{"compound": "1T-TiSSe", "space_group": "No. 156", "system": "two-dimensional crystal, number of layers: 3", "method": "r2SCAN+D3(BJ)", "DOS within ~0.2 eV of EF [states/eV per atom]": 0.183}
{"compound": "TiAuAl", "system": "(11-20) film, about 9 Å thick, with Cd for the outermost Al", "method": "PBEsol", "DOS within ~0.2 eV of EF [states/eV per atom]": 1.088}